DFT results

Crystal, Space group, Case, Functional, Remark, Result
Ni3Ge2, Pmma, -, DFT (r2SCAN), -, lattice parameter along the a axis 4.943 angstrom; cell parameter along the b axis 3.789 angstrom; unit-cell parameter c 6.681 angstrom; density ρ 8.529 g/cc; mean nearest-neighbour distance 2.375 angstrom; minimum interatomic distance 2.322 angstrom
K2CaSn2S4, C2/m, "neutral missing S atom (5-fold site), 27-atom cell, from the pure elements", r2SCAN+rVV10, doubtful: it includes the strain energy of another functional's geometry, formation energy E_f 3.13 eV
ordered PuAs0.75P0.25, Pm-3m, "substitutional Zn impurity at the P site, 1 in 4", rVV10, -, electronic density of states near the Fermi level (within about 0.4 eV) 2.494 states/eV per atom; spin polarisation in the vicinity of the Fermi level 96.78 %; total magnetic moment per cell 82.95 μB; highest spin magnetic moment among all atomic sites 4.805 μB
Fe3Ni4Ga, I4/mmm, -, PBEsol+DMFT, -, max. long-lived d moment (PM state) 2.142 μB; instantaneous d-shell moment (maximum over sites) 2.531 μB
Na2MgH4S2O8, P-1, "substitutional P impurity at the O site (site 4 of 4), 1 in 16", rev-vdW-DF2, -, calculated widest DOS gap near the Fermi level E_F 2.691 eV; calculated energy gap between occupied and unoccupied states 0.487 eV
PtPdSi2, P21/m, "substitutional Al impurity at the Si site (site 1 of 2), under -2% of biaxial strain in the (100) plane (on the ordered crystal's own axes), 6.25% Al", DFT-PBEsol, -, electronic density of states near the Fermi level (within about 0.4 eV) 0.235 states/eV per atom
ordered In0.6Al0.4As0.2Sb0.8(1 0 0) surface, C2, 14.9 Å film, HISS, -, ionisation energy 5.26 eV
SrMg2Sn2, Cmme, "substitutional Al impurity at the Sn site (4-fold site), 1 in 12", DFT-PBEsol, -, electronic density of states near the Fermi level (within about 0.4 eV) 0.225 states/eV per atom
SnGe4C, I-4m2, "substitutional Ga impurity at the Ge site (next to 2 Ge and 2 Sn), 1 in 20", WC, -, electronic density of states near the Fermi level (within about 0.4 eV) 0.174 states/eV per atom
Nb3WS8, Cm, "neutral missing S atom (site 7 of 8), 36-atom cell", r2SCAN+rVV10, -, electronic density of states near the Fermi level (within about 0.4 eV) 0.495 states/eV per atom
TaMo3Se4Te4, Cm, "neutral missing Mo atom (site 1 of 3), 24-atom cell", r2SCAN+rVV10, -, electronic density of states near the Fermi level (within about 0.4 eV) 0.455 states/eV per atom
MgScNi, -, "(001)-cut slab, about 8 Å thick (on the ordered crystal's own axes), with In for the outermost Mg", HSEsol+SOC, -, electronic density of states near the Fermi level (within about 0.2 eV) 0.432 states/eV per atom